First-principles data

Within band alignment in G0W0 (on r²SCAN's bands), the (001) surface of Mg3Hg2Se5 (space group I-4m2) is found to have a G₀W₀ ionization energy (IE) of the lowest-energy facet of 6.51 eV and an E_vac − E_CBM (G_0W_0) of 4.80 eV.

Y3O4Br (space group Cmcm) was studied in r2SCAN meta-GGA, where its formation enthalpy equals -3.6 eV per atom.

HfBeBi (space group Cmcm) was studied in HSE06 hybrid DFT, where its calculated E_gap equals 0.0 eV.

Sr4Bi6O19 (space group I23) was studied in r²SCANh, where its magnetic moment per atom equals 0.0 Bohr magnetons per atom.